Calculated properties

Calculations on the reaction Si-H* + RuO4 → Si-(RuO4·H)* on low-cristobalite SiO₂(101) carrying 4.9 Si-H moieties per nm² (1.63 nm² cell) with r2SCAN+rVV10 yield a bond distance of the new H-O bond in the final state of 0.97 angstrom and a bond distance of the new O-Si bond in the final state of 1.64 angstrom.